Simulation summary

Formula; Symmetry; Case; experiment; Functional; Result
Bi1 Ca1 Hg1; F-43m, #216; -; -; DFT-r2SCAN; lowest q = 0 optical phonon frequency ν_opt (minus sign if imaginary) 80.52 cm^-1
wurtzite GaP; P63mc, #186; -; -; DFT-PBE; lowest q = 0 optical phonon frequency ν_opt (minus sign if imaginary) 77.23 cm^-1
1T-HfSe2; P-3m1; +4.5% shear strain between [11-20] and [0001]; -; PET-OMat-S+D3(BJ) (machine-learned potential); lowest q = 0 optical phonon frequency ν_opt (minus sign if imaginary) 86.49 cm^-1
Ca3 P2; P-3m1, #164; +1% [11-20] uniaxial strain; -; DFT-PBEsol; "lowest q = 0 optical phonon frequency ν_opt (minus sign if imaginary) 145.3 cm^-1; direction-averaged optical dielectric constant 8.062; long-wavelength refractive index n_∞ averaged over polarisation directions 2.839"
Cs2 F6 Si1; Fm-3m, #225; lattice fixed to that of Rb2SiF6; unstrained Cs2 F6 Si1 (Fm-3m): refractive index 1.3847 (at 589 nm); DFT-r2SCAN; "lowest q = 0 optical phonon frequency ν_opt (minus sign if imaginary) 92.93 cm^-1; direction-averaged optical dielectric constant 2.147; long-wavelength refractive index n_∞ averaged over polarisation directions 1.465; birefringence n_∥ − n_⊥ relative to the optic axis 0.000"
C1 Si3; P3m1, #156; +0.5% [0001] uniaxial strain; -; DFT-PBE; lowest q = 0 optical phonon frequency ν_opt (minus sign if imaginary) 138.1 cm^-1
B2 PdAl; -; -0.5% biaxial strain parallel to (110); -; DFT-PBE; lowest q = 0 optical phonon frequency ν_opt (minus sign if imaginary) 220.9 cm^-1
Al1 Cd1 In1 O4; R3m, #160; (0001) biaxial strain, ε_∥ = +1.5%, ε_⊥ = 0; -; DFT-PBEsol; lowest q = 0 optical phonon frequency ν_opt (minus sign if imaginary) 70.85 cm^-1
RuCuAl; P3m1; at 9 GPa; -; DFT-PBEsol; lowest q = 0 optical phonon frequency ν_opt (minus sign if imaginary) 114.7 cm^-1
tetragonal SrTiO3; I4/mcm; -1.2% biaxial strain in the (001) plane; "unstrained SrTiO3 (Pm-3m): electronic permittivity 6.2 (square of refractive index); unstrained SrTiO3 (cubic, Pm-3m): refractive index 2.409 (at 589 nm, synthetic)"; DFT-PBE; "lowest q = 0 optical phonon frequency ν_opt (minus sign if imaginary) -163.9 cm^-1; direction-averaged optical dielectric constant 6.327; long-wavelength refractive index n_∞ averaged over polarisation directions 2.515"
C1 Ge5 Sn4; R3m, #160; -; -; GFN1-xTB (tight binding); lowest q = 0 optical phonon frequency ν_opt (minus sign if imaginary) -108.9 cm^-1
ScPdZnAl; F-43m; -; -; DFT-PBE; lowest q = 0 optical phonon frequency ν_opt (minus sign if imaginary) 103.7 cm^-1